Simulation summary

Calculations on triclinic lanthanum nickel rhenium oxide (La5NiRe3O16) (No. 2) with r2SCAN+U yield a mean Bader charge (La) of 2.20 e, a mean Bader charge (Ni) of 1.34 e, a mean Bader charge (Re) of 2.44 e and a mean Bader charge (O) of -1.23 e.

Calculations on rhombohedral Zr2PSe2 (No. 166) with r2SCAN+rVV10 yield a mean Bader charge (Zr) of 1.87 e, a mean Bader charge (P) of -1.79 e and a mean Bader charge (Se) of -0.97 e.